Computed values

an S vacancy with added 2 H near the interface of amorphous HfO2 on monolayer WS2 (1.5 Å into the monolayer WS2 from interface 1) was studied in r²SCAN+rVV10 (remark: one site in one model; the passivant doesn't stay bonded at the defect; its depth differs with its charge; the same calculation in HSE06 missed its lab check), where its ε(+2/+1) − E_VBM (monolayer WS2) equals 1.13 eV and its ε(+1/0) − E_VBM (monolayer WS2) equals 1.29 eV.